First-principles data

A Si atom (bonded to 1 H at 1.51 Å and 3 Si at 2.35 Å; bonded to the added H; 5.0 Å into the Si from the interface) at a Si vacancy with added 3 H (charge -1; 3.3 Å into the Si from the interface) in a stack of model structure 3 for the SiO2-on-Si(001) system was studied in HSE06 hybrid DFT (remark: one small model of the interface), where its q_Si (IAO, ground state) equals 0.07 e.

Within HSE06 hybrid DFT, a Si atom (bonded to 3 C at 1.90 to 1.95 Å and 1 Si at 2.51 Å; 1.9 Å from the defect's centre; 3.2 Å into the 4H-SiC from the interface at the Si face (0001) of 4H-SiC) at a C vacancy (charge -2; 1.3 Å into the 4H-SiC from the interface at the Si face (0001) of 4H-SiC) in a stack of SiO2 on the polar faces of 4H-SiC (remark: one small model of the interface) is found to have a q_Si (IAO, ground state) of 0.60 e.

A Si atom (bonded to 1 O at 1.64 Å, 1 P at 2.33 Å and 2 Si at 2.33 to 2.35 Å; bonded to the added P; 0.7 Å into the Si0.75Ge0.25 from the Si0.75Ge0.25/SiO2 interface at the channel's lower face) at a Si dangling bond (backed by two Ge and one Si) with P in place of the Si (charge 0; 0.5 Å into the Si0.75Ge0.25 from the Si0.75Ge0.25/SiO2 interface at the channel's lower face) in a stack of HfO2/SiO2 on s-Si0.75Ge0.25(001) (pseudomorphic to Si) was studied in HSE06 hybrid DFT (remark: one small model of the interface; the alloy is an ordered stand-in), where its q_Si (IAO, ground state) equals 0.66 e.

A Si atom (bonded to 2 O at 1.61 Å, 1 H at 1.69 Å and 1 Ge at 2.35 Å; bonded to the added H; 0.2 Å into the Si0.5Ge0.5 from the interface) at interstitial H (charge +1; 1.8 Å into the Si0.5Ge0.5 from the interface) in a stack of SiO2 on (001)-oriented Si0.5Ge0.5 strained to match the silicon lattice was studied in HSE06 hybrid DFT (remark: one small model of the interface; the alloy is an ordered stand-in; includes a wider rearrangement of the stack), where its q_Si (IAO, ground state) equals 1.28 e.

Within HSE06 hybrid DFT, a Si atom (bonded to 2 N at 1.72 to 1.75 Å and 1 Si at 2.29 Å; 1.4 Å from the defect's centre; 4.4 Å into the amorphous Si3N4 from the interface at the Ga face (0001) of GaN) at an N vacancy (charge 0; spin moment 1 μB; 5.1 Å into the amorphous Si3N4 from the interface at the Ga face (0001) of GaN) in a stack of Si3N4 on the polar faces of GaN (remark: one small model of the interface; includes a wider rearrangement of the stack; atoms move off their sites; a lower structure may be missing) is found to have a q_Si (IAO, ground state) of 0.64 e.

A Si atom (bonded to 1 H at 1.48 Å, 2 N at 1.73 to 1.75 Å and 1 Si at 2.41 Å; bonded to the added H; 0.2 Å into the amorphous Si3N4 from the interface) at interstitial H (charge -1; 0.8 Å into the Si from the interface) in a stack of Si3N4 on (001)-oriented Si was studied in HSE06 hybrid DFT (remark: one small model of the interface), where its q_Si (IAO, ground state) equals 0.89 e.

A Si atom (bonded to 1 Cl at 2.14 Å and 3 Si at 2.31 to 2.41 Å; bonded to the added Cl; 1.0 Å into the Si from the interface) at a Si dangling bond (backed by three Si) with added Cl (charge 0; at the interface) in a stack of HfO2 on (001)-oriented Si was studied in HSE06 hybrid DFT (remark: one small model of the interface), where its q_Si (IAO, ground state) equals 0.23 e.

Within HSE06 hybrid DFT, a Si atom (bonded to 4 O at 1.59 to 1.64 Å; 2.9 Å from the defect's centre; 1.2 Å into the amorphous SiO2 from the SiO2/HfO2 interface nearest the channel's upper face) at an O vacancy (charge +2; 0.9 Å into the amorphous SiO2 from the SiO2/HfO2 interface nearest the channel's upper face) in a stack of HfO2/SiO2 on Si(001) (remark: one small model of the interface; includes a wider rearrangement of the stack; atoms move off their sites; a lower structure may be missing) is found to have a q_Si (IAO, ground state) of 1.80 e.

Within HSE06 hybrid DFT, a Si atom (bonded to 4 O at 1.59 to 1.69 Å; 2.5 Å from the defect's centre; 0.9 Å into the amorphous SiO2 from the SiO2/Hf0.5Zr0.5O2 interface nearest the channel's lower face) at interstitial H (charge -1; 1.6 Å into the amorphous Hf0.5Zr0.5O2 from the SiO2/Hf0.5Zr0.5O2 interface nearest the channel's lower face) in a stack of Hf0.5Zr0.5O2/SiO2 (IL)/Si(001) (remark: one small model of the interface; includes a wider rearrangement of the stack) is found to have a q_Si (IAO, ground state) of 1.76 e.